| Formula | Space group | Functional | Remark | E_form [eV atom⁻¹] |
|---|---|---|---|---|
| Al₄YZn | P3̄m1, No. 164 | PET-OMat-S (machine-learned potential) | - | -0.2 |
| ordered HfTeSe₂.₅S₁.₅ | P1, No. 1 | rVV10 | - | -0.7 |
| HfRh₂Zn | P4/mmm, No. 123 | r2SCAN+SOC | - | -0.9 |
| AgCu₂I₄ | P4̄2m, No. 111 | hybrid DFT (HSE06) | - | -0.4 |
| CuLiS | P6₃/mmc, No. 194 | PET-OMat-S (machine-learned potential) | - | -0.7 |
| Cu₂LaPt₃ | P6/mmm, No. 191 | r2SCAN+rVV10 | - | -0.7 |
| BiNbO₄ | I4₁/amd, No. 141 | hybrid DFT (HSE06) | doubtful: two programs disagree under PBEsol | -2.1 |
| BSi2P | I-42d | DFT-LDA | - | -0.2 |
| HfNScSn | P6₃mc, No. 186 | WC | doubtful: it includes the strain energy of another functional's geometry | -1.3 |
| B₂PbSe₄ | I422, No. 97 | DFT-LDA | - | -0.2 |
| BaPtZr | P4/nmm, No. 129 | DFT (PBEsol) | - | -0.7 |
| ordered Sr₀.₂₅Ca₀.₇₅RuP | I4mm, No. 107 | DFT (r2SCAN) | - | -0.9 |
| Mg₃Ni₅PdSb₃ | Imm2, No. 44 | MACE-MPA-0 (machine-learned potential) | - | -0.3 |
| Al₂RhTi | P4mm, No. 99 | hybrid DFT (HSE06) | doubtful: it includes the strain energy of another functional's geometry | -0.7 |
| AuNb | Cmme, No. 67 | RPA@r2SCAN | - | -0.1 |
| Sc2SnSi3O11 | P1 | MS1 | doubtful: it includes the strain energy of another functional's geometry | -2.8 |